Computed values

Crystal; System; Method; Remark; Y 3d5/2 binding energy (referenced to the vacuum level of the adsorbate-free surface, calibrated to one measured line) [eV]
pristine bixbyite-type Y2O3(111); "surface Y atom (bonded to 5 O, and to O of the adsorbate; 0.8 Å below the adsorbate-free surface's top heavy atom) beside reacted acetylacetone (enol) (split into C5H7O2 (on Y) and H (on O)), 0.52 nm⁻² coverage"; r²SCAN ΔSCF on r²SCAN+rVV10 geometries; "its lab check passed, but had no case like this; its calibration, in a metal, may not carry over; other products may be lower; less sure for a transition metal in a compound"; 161.11